Computed values

| formula | space group | theory | result |
|---|---|---|---|
| potassium copper mercury sulfide KCuHgS$_{2}$ | P2/c, no. 13 | r²SCAN+rVV10 | average Bader volume of K 21.1 Å^3; average Bader volume of Cu 17.1 Å^3; average Bader volume of Hg 22.9 Å^3; average Bader volume of S 30.2 Å^3 |
| barium tin phosphide Ba$_{4}$SnP$_{4}$ | P4$_{2}$/nmc, no. 137 | r²SCAN+rVV10 | average Bader volume of Ba 29.6 Å^3; average Bader volume of Sn 19.6 Å^3; average Bader volume of P 39.3 Å^3 |